Calculated properties

| Compound | Method | Remark | Result |
|---|---|---|---|
| F-43m VFeSb(110) on F-43m ScPdSb(110) | r²SCAN+rVV10 with HSE06 band edges | - | valence band lineup (VFeSb measured from ScPdSb) -0.758 eV; conduction band lineup (VFeSb measured from ScPdSb) 0.287 eV |
| cubic CaTe(100)/cubic Xe(100) heterostructure | r²SCAN+rVV10 with HSE06 band edges | - | valence band lineup (CaTe measured from Xe) 4.08 eV; conduction band lineup (CaTe measured from Xe) -0.867 eV |
| tetragonal InGaAs<sub>2</sub>(001) [zincblende (100)]/orthorhombic SrSnO<sub>3</sub>(010) heterostructure | r²SCAN+rVV10 with HSE06 band edges | - | valence band lineup (InGaAs<sub>2</sub> measured from SrSnO<sub>3</sub>) 1.95 eV; conduction band lineup (InGaAs<sub>2</sub> measured from SrSnO<sub>3</sub>) -1.07 eV |
| trigonal CaCd<sub>2</sub>P<sub>2</sub>(10-11)/hexagonal BeO(10-10) heterostructure | r²SCAN+rVV10 with HSE06 band edges | - | valence band lineup (CaCd<sub>2</sub>P<sub>2</sub> measured from BeO) 4.35 eV; conduction band lineup (CaCd<sub>2</sub>P<sub>2</sub> measured from BeO) -3.62 eV |
| orthorhombic RbO(011)/t-ZrO<sub>2</sub>(100) heterostructure | r²SCAN+rVV10 with HSE06 band edges | - | valence band lineup (RbO measured from ZrO<sub>2</sub>) 1.49 eV; conduction band lineup (RbO measured from ZrO<sub>2</sub>) -0.701 eV |
| P-3m1 Ag2BaS2(0001) on Fm-3m SrSe(100) | r²SCAN+rVV10 with HSE06 band edges | - | valence band lineup (Ag<sub>2</sub>BaS<sub>2</sub> measured from SrSe) 0.0861 eV; conduction band lineup (Ag<sub>2</sub>BaS<sub>2</sub> measured from SrSe) -0.867 eV |
| Pn-3m SiC2N4(100) on P-4m2 InGaSb2(100) [zincblende (110)] | r²SCAN+rVV10 with HSE06 band edges | - | valence band lineup (SiC<sub>2</sub>N<sub>4</sub> measured from InGaSb<sub>2</sub>) -2.34 eV; conduction band lineup (SiC<sub>2</sub>N<sub>4</sub> measured from InGaSb<sub>2</sub>) 3.11 eV |
| orthorhombic P(010)/cubic Ge(110) heterostructure | r²SCAN+rVV10 with HSE06 band edges | - | valence band lineup (P measured from Ge) 0.239 eV; conduction band lineup (P measured from Ge) -0.0393 eV |
| Pnma CaTiO3(100) on F-43m ZnS(110) | r²SCAN+rVV10 with HSE06 band edges | - | valence band lineup (CaTiO<sub>3</sub> measured from ZnS) -2.32 eV; conduction band lineup (CaTiO<sub>3</sub> measured from ZnS) -1.80 eV |
| C2/c SrAl4O7(100) on P63/mmc MoTe2(0001) | r²SCAN+rVV10 with HSE06 band edges | - | valence band lineup (SrAl<sub>4</sub>O<sub>7</sub> measured from MoTe<sub>2</sub>) -1.47 eV; conduction band lineup (SrAl<sub>4</sub>O<sub>7</sub> measured from MoTe<sub>2</sub>) 2.92 eV |
| tetragonal CuBSe<sub>2</sub>(101)/t-HfO<sub>2</sub>(100) heterostructure | r²SCAN+rVV10 with HSE06 band edges | - | valence band lineup (CuBSe<sub>2</sub> measured from HfO<sub>2</sub>) 3.01 eV; conduction band lineup (CuBSe<sub>2</sub> measured from HfO<sub>2</sub>) -0.951 eV |
| tetragonal FeF<sub>2</sub>(001)/tetragonal Na<sub>2</sub>HgO<sub>2</sub>(001) heterostructure, lattice match 2 | r²SCAN+rVV10 with HSE06 band edges | - | valence band lineup (FeF<sub>2</sub> measured from Na<sub>2</sub>HgO<sub>2</sub>) 1.43 eV; conduction band lineup (FeF<sub>2</sub> measured from Na<sub>2</sub>HgO<sub>2</sub>) 2.35 eV |
| tetragonal Si<sub>3</sub>Ge(112) [diamond structure (110)]/cubic La<sub>2</sub>Hf<sub>2</sub>O<sub>7</sub>(110) heterostructure | r²SCAN+rVV10 with HSE06 band edges | - | valence band lineup (Si<sub>3</sub>Ge measured from La<sub>2</sub>Hf<sub>2</sub>O<sub>7</sub>) 3.47 eV; conduction band lineup (Si<sub>3</sub>Ge measured from La<sub>2</sub>Hf<sub>2</sub>O<sub>7</sub>) -1.61 eV |
| orthorhombic Sr<sub>3</sub>P<sub>4</sub>(100)/rhombohedral double perovskite Ba<sub>2</sub>BiSbO<sub>6</sub>(11-20) heterostructure | r²SCAN+rVV10 with HSE06 band edges | - | valence band lineup (Sr<sub>3</sub>P<sub>4</sub> measured from Ba<sub>2</sub>BiSbO<sub>6</sub>) 1.03 eV; conduction band lineup (Sr<sub>3</sub>P<sub>4</sub> measured from Ba<sub>2</sub>BiSbO<sub>6</sub>) -0.167 eV |
| tetragonal Tb<sub>2</sub>O<sub>2</sub>Te(103)/cubic Si(110) heterostructure, lattice match 2 | r²SCAN+rVV10 with HSE06 band edges | 4f levels left out | valence band lineup (Tb<sub>2</sub>O<sub>2</sub>Te measured from Si) -0.645 eV; conduction band lineup (Tb<sub>2</sub>O<sub>2</sub>Te measured from Si) 0.00409 eV |
| orthorhombic BaAu<sub>2</sub>P<sub>4</sub>(111)/orthorhombic Sb<sub>2</sub>S<sub>3</sub>(100) heterostructure | r²SCAN+rVV10 with HSE06 band edges | - | valence band lineup (BaAu<sub>2</sub>P<sub>4</sub> measured from Sb<sub>2</sub>S<sub>3</sub>) 1.04 eV; conduction band lineup (BaAu<sub>2</sub>P<sub>4</sub> measured from Sb<sub>2</sub>S<sub>3</sub>) 0.0235 eV |